Simulation summary

Calculations on Cl on O's site next to Y on Zr's site in monoclinic ZrO2 (P21/c) (charge +1, spin 1/2, on the O site with 3 Zr at a mean 2.09 Å, about C1 symmetry, nucleus: Cl with 2 O at 2.37 to 2.70 Å, 3 Zr at 2.47 to 3.03 Å and 1 Y at 2.74 Å, part of the defect, 2.37 Å from the atom with the most spin) with HSE06 (remark: this charge is never the stable one; the sign means little, as η is near 1) yield a quadrupole coupling eQVzz/h of ³⁵Cl of -19.1 MHz and a field-gradient asymmetry η of 0.96.